Simulation summary

InSbSe (Pm), sheet, 4 layers | r2SCAN+rVV10 (remark: doubtful: the gap is so narrow that the bands may be inverted) | effective mass of electrons 0.29 m_e
SrCuO2 (Cmmm) | HSE06 | DOS within ~0.4 eV of E$_F$ 0.146 states/eV per atom
VNiGe (001) (#11), thickness t = 6.7 Å | HSE06 | work function 4.67 eV
Ni (#225) | LDA | magnetization M 0.59 μB/atom; vs expt.: saturation moment per atom = 0.6 μB (bulk)
Mg3Tb (Fm-3m), (110) surface, 5.1 Å film | PBEsol | mean nearest-neighbour (NN) spacing 3.135 Å | extent of the slab's atomic coordinates along the surface normal 3.405 Å | minimum nearest-neighbour distance 3.110 Å
Ga$_7$P$_3$As$_4$ (#146), selenium-on-arsenic substitution (site 2 of 2), on 1 of 8 sublattice sites | MACE-MPA-0 (machine-learned potential) | substitutional energy -0.17 eV
Zr$_6$Ga$_2$Al (10-10) (#189), thickness t = 13.0 Å | r2SCAN | surface energy γ 1.90 J m-2
Ba$_2$VO$_4$ (001) (#139), thickness t = 13.3 Å | PBEsol | work function 1.18 eV